Task: estimate the r²SCAN+rVV10 result for initially bare Cu(111), after adsorbing 4.6 O per nm² (0.66 nm² cell) (remark: from a provisional projection).
Answer: mean ICOHP of the intact back bonds to Cu before the modification (surface Cu bonded to 1 O of the added atoms) -0.86 eV and mean ICOHP of the intact back bonds to Cu after the modification (surface Cu bonded to 1 O of the added atoms) -0.74 eV